Computed values

r²SCAN predicts that Pd3CuGa4 in R3 has an E_form of -0.51 eV per atom.
When Nb5Si3 (I4/mcm) is measured, the formation enthalpy is -485.3 kJ/mol (298 K). r²SCAN gives Nb5Si3 (pentaniobium trisilicide) in P63/mcm (spin polarization neglected) an E_form of -0.63 eV per atom.